At the r²SCAN level, quaternary Heusler AlCoFeV shows a CIE 1976 lightness of 81, a CIELAB a* (+ red, − green) of -1, a CIELAB b* (+ yellow, − blue) of -4 and a CIE 1976 a,b chroma of 4.
At the r2SCAN+U level, Fe₃O₂₄P₆SbV₂ (R3, rhombohedral) shows a magnetisation μ_0M of 0.13 T.
At the r2SCAN+rVV10 level, Pr2Co2I (P63/mmc) shows a CIE 1976 lightness of 74, a CIELAB a* (+ red, − green) of 1, a CIELAB b* (+ yellow, − blue) of 1 and a CIE 1976 a,b chroma of 1.
According to r²SCAN, N₁₂Sr₃W₅ (Ia-3d, cubic) has an average Bader volume per Sr atom of 16.1 Å³, an average Bader volume per W atom of 11.2 Å³ and an average Bader volume per N atom of 14.5 Å³.
At the r²SCAN level, Ni₃Si₅Sm₂ (Ibam, orthorhombic) shows a bare conduction-electron plasma energy E_p of 3.33 eV, an unscreened plasma energy (minimum over polarisation directions) of 2.60 eV, a lowest plasmon frequency of 17.29 eV, a solar-weighted absorptance of an optically thick sample of 45 %, a visible light transmission (VLT) through a 10 nm film of 25 % and a width of the hyperbolic frequency range of 0.00 eV.
At the r²SCAN level, KNaNpO₃ (P2₁/m, monoclinic) shows a magnitude of the Np spin magnetic moment with spin-orbit coupling of 2.31 μB and a net spin moment μ_S from a spin-orbit calculation of 2.86 μB per formula unit.
According to r²SCAN, Li₂OSbY (P4/mmm, tetragonal) has a ΔH_f of -1.8 eV per atom.
At the r²SCAN level, Ca₂Pd₂Si (C2/c, monoclinic) shows a calculated band-gap energy of 0.0 eV.
At the r²SCAN level, Bi₃GaIn₁₂ (P4/mmm, tetragonal) shows a gallium 4p occupation number per atom of 1.6, an occupied Ga 4p band center relative to the Fermi level of -3.56 eV, a bismuth 6s occupation number per atom of 1.8, an occupied Bi 6s band center relative to the Fermi level of -10.63 eV, a bismuth 6p occupation number per atom of 3.0 and an occupied Bi 6p band center relative to the Fermi level of -2.77 eV.
At the r²SCAN level, AgGa₅In₂ (P2₁/m, monoclinic) shows an Ag 4d partial density of states at the Fermi level per eV per Ag atom of 0.061, an In 5s partial density of states at the Fermi level per eV per In atom of 0.15, an In 5p partial density of states at the Fermi level per eV per In atom of 0.31, a Ga 4s partial density of states at the Fermi level per eV per Ga atom of 0.084 and a Ga 4p partial density of states at the Fermi level per eV per Ga atom of 0.33.
According to r²SCAN, Ag₃Ca₂Zn₄ (Fmmm, orthorhombic) has a volume-normalised absorption cross-section of a small spherical particle in water over 400–700 nm of 18 μm²/μm³ and a volume-normalised absorption cross-section of a small spherical particle in water over 700–1350 nm of 2.4 μm²/μm³.
At the r²SCAN level, Al₃Ca₂Pd (P6₃/mmc, hexagonal) shows a wavelength at the reflectance minimum of 580 nm and a reflectivity at the dip of 54 %.